Crystal; Space group; Case; Functional; Calculated band gap [eV]
Pd5Cu3; P4/mmm, tetragonal; strained +2.25% in shear between [100] and [001]; HSE06; 0.00